With PET-OMat-S+D3(BJ) (machine-learned potential), we obtain for Hf$_2$N$_2$O (space group C2/m) (-2% biaxial strain parallel to (001)) an energy relative to the unstrained cell of 12.90 meV/atom and a mean in-plane stress, positive in tension of -8.999 GPa.

With PBEsol, we obtain for Cd2Al2SiGeO8F2 (space group C2) (-2.4% uniaxial strain along [010]) an energy relative to the unstrained cell of 4.646 meV/atom and a uniaxial stress, positive in tension of -5.659 GPa.

Calculations on In$_4$P$_2$BiSb (space group Pmm2) (uniaxial strain ε = -1% along [100]) with PBEsol (remark: doubtful: the k-mesh, or the interpolation on it, may be too coarse) yield an energy relative to the unstrained cell of 0.768 meV/atom and a uniaxial stress, positive in tension of -0.648 GPa.

With ADP (force field), we obtain for TaCu2 (space group Fd-3m) (+1.6% biaxial strain in the (110) plane, other dimensions held) an energy relative to the unstrained cell of 10.41 meV/atom and a mean in-plane stress, positive in tension of 6.590 GPa.